First-principles data

When a C dangling bond (backed by three Si) with Sb in place of the C near the interface of SiO2 on the polar faces of 4H-SiC (1.0 Å into the 4H-SiC from interface 2, the C face, (000-1), of 4H-SiC against SiO2) is calculated with hybrid DFT (HSE06) (remark: one site in one model; its depth differs with its charge; not checked against measurements), the passivation reaction energy (negative if exothermic) exchanging atoms with rhombohedral Sb and graphite (Fermi level at mid-gap of 4H-SiC) is 1.65 eV.